{"formula": "NiGeO3", "sg": "R-3", "case": "neutral O vacancy", "xc": "r2SCAN", "vacancy-induced change in total magnetic moment [μ_B]": 0.00}
{"formula": "Ni₃PtGe₄", "sg": "#11", "case": "(012) facet", "xc": "r2SCAN", "r2SCAN E_ads(H₂O, molecular) [eV]": -0.35}
{"formula": "AgTaO₃", "sg": "#167", "case": "helium interstitial (Heᵢ)", "xc": "r2SCAN", "change in total magnetization of the cell upon insertion of one He atom [μ_B]": 0.00}
{"formula": "La₃Si₂O₇Cl₃", "sg": "#4", "case": "(10-1) facet", "xc": "r2SCAN", "surface energy [J/m2]": 0.7}
{"formula": "La3MgBi5", "sg": "P63/mcm", "xc": "r2SCAN+rVV10", "ΔE for the lowest-energy site swap of two unlike atoms [eV]": 1.29}
{"formula": "AuZnAl", "sg": "#70", "xc": "r2SCAN", "mass density [g cm⁻³]": 8.83, "formation energy ΔE_cp relative to the most competing phases [meV per atom]": 33, "atomisation energy per atom [eV/atom]": 3.14, "total DOS at the Fermi energy [per eV per atom]": 0.31}
{"formula": "Ba4Ga3Si", "sg": "Pmm2", "case": "(001) surface", "xc": "r2SCAN", "r2SCAN E_ads(H₂, molecular) [eV]": -0.10}
{"formula": "BaHf(BO₃)₂", "sg": "#167", "xc": "DD-r2SCANH with spin-orbit coupling", "calculated electronic band gap [eV]": 8.4}